First-principles data

| Crystal | Space group | System | Method | Remark | Result |
|---|---|---|---|---|---|
| hexagonal NaLa2C3O9F | P-6m2 | - | DFT-HSE06 | - | unit cell dimension a 5.096 Å; c 8.689 Å |
| orthorhombic CaPtSi (010) surface | Pnma | 4.3 Å thick film | HSE12 | doubtful | electron work function 2.76 eV |
| tetragonal YCo2Si2 (100) surface | I4/mmm | 9.6 Å thick film | DFT-r2SCAN | - | electronic DOS in a window of about ±0.2 eV centered on the Fermi energy 0.682 states/eV per atom |
| hexagonal Sc2Mn3Ge (10-10) surface | P6_3/mmc | 12.7 Å thick film | DFT-PBEsol | - | specific surface energy 2.22 J m-2 |
| rhombohedral RbEuS2 | R-3m | Cl at the S position, 1 out of 14 | DFT-HSE06 | - | electronic DOS in a window of about ±0.4 eV centered on the Fermi energy 0.263 states/eV per atom; near-EF spin polarization 100 %; M_tot per cell 43 μ_B; max. atomic spin moment ms 6.329 μ_B |
| TiCu3Zn4 | P4/mmm | Pd substituting for Cu (site 3 of 3), 1 in 12 | DFT-PBEsol | - | substitution energy E_sub -0.55 eV |
| orthorhombic LiO (001) surface | Pnma | 12.3 Å thick film | DFT (LDA) | - | electron affinity 2.69 eV |
| cubic SrReF6 | Fm-3m | - | SevenNet-0+D3(BJ) (machine-learned potential) | - | min. optical phonon freq. at Γ (imag. as negative) 39.16 cm-1 |
| rhombohedral Ca4N2ClI (11-20) surface | R-3m | 5.5 Å thick film | DFT-r2SCAN | - | electron affinity 2.08 eV |
| tetragonal SmScGe (100) surface | I4/mmm | 8.6 Å thick film | DFT-PBEsol | - | net spin moment 2.05 μ_B/atom |
| monoclinic SrLaFeSnO6 | Pc | Zn at the Fe position, 1 out of 4 | DFT-HSE06 | not the ground state | computed maximum gap around the Fermi energy 2.845 eV; computed energy gap between occupied and unoccupied states 0.000 eV; M_tot per cell 14 μ_B; max. atomic spin moment ms 4.084 μ_B |
| tetragonal K2LiScCl6 | I4/m | - | r2SCAN+rVV10 | - | ΔHf -2.40 eV atom⁻¹ |
| rhombohedral Cd4HgSTe4 (11-20) surface | R3m | 4.5 Å thick film | DFT-HSE06 | - | specific surface energy 0.15 J m-2 |
| orthorhombic Zr2VN3 (010) surface | Immm | 4.5 Å thick film | DFT-PBEsol | - | specific surface energy 1.39 J m-2 |
| Sc4SbTe3 | I4/mmm | (100) surface, 11.6 Å film | HISS | - | electron work function 3.34 eV |
| rhombohedral Ir2CoPt (11-20) surface | R3m | 5.4 Å thick film | DFT-HSE06 | doubtful: it includes the strain energy of another functional's geometry | specific surface energy 2.67 J m-2 |